{"formula": "gaseous BFCl", "case": "name: chlorofluoroboron", "xc": "binary-encounter-Bethe (BEB) theory on G0W0 levels//ωB97X-D3(BJ)", "remark": "not checked against measurements", "total electron-impact ionization cross section at 10 eV [Å²]": 0.0227, "total electron-impact ionization cross section at 12 eV [Å²]": 0.164, "total electron-impact ionization cross section at 15 eV [Å²]": 0.626, "total electron-impact ionization cross section at 20 eV [Å²]": 1.79, "total electron-impact ionization cross section at 30 eV [Å²]": 3.73, "total electron-impact ionization cross section at 50 eV [Å²]": 5.47}
{"formula": "gaseous RhF(CO)2", "case": "name: dicarbonylfluororhodium", "xc": "binary-encounter-Bethe (BEB) theory on G0W0 levels//ωB97X-D3(BJ)", "remark": "not checked against measurements", "total electron-impact ionization cross section at 10 eV [Å²]": 0.0413, "total electron-impact ionization cross section at 12 eV [Å²]": 0.489, "total electron-impact ionization cross section at 15 eV [Å²]": 1.52, "total electron-impact ionization cross section at 20 eV [Å²]": 3.69, "total electron-impact ionization cross section at 30 eV [Å²]": 7.53, "total electron-impact ionization cross section at 50 eV [Å²]": 11.1}
{"formula": "gaseous ZnHEt", "case": "name: ethylhydridozinc", "xc": "binary-encounter-Bethe (BEB) theory on G0W0 levels//ωB97X-D3(BJ)", "remark": "not checked against measurements", "total electron-impact ionization cross section at 10 eV [Å²]": 0.0732, "total electron-impact ionization cross section at 12 eV [Å²]": 0.413, "total electron-impact ionization cross section at 15 eV [Å²]": 1.48, "total electron-impact ionization cross section at 20 eV [Å²]": 3.59, "total electron-impact ionization cross section at 30 eV [Å²]": 6.62, "total electron-impact ionization cross section at 50 eV [Å²]": 9.07}
{"formula": "gaseous SiPh(OMe)3", "case": "name: trimethoxy(phenyl)silane", "xc": "binary-encounter-Bethe (BEB) theory on G0W0 levels//ωB97X-D3(BJ)", "remark": "not checked against measurements", "total electron-impact ionization cross section at 10 eV [Å²]": 0.251, "total electron-impact ionization cross section at 12 eV [Å²]": 1.28, "total electron-impact ionization cross section at 15 eV [Å²]": 4.19, "total electron-impact ionization cross section at 20 eV [Å²]": 10.7, "total electron-impact ionization cross section at 30 eV [Å²]": 20.5, "total electron-impact ionization cross section at 50 eV [Å²]": 29.0}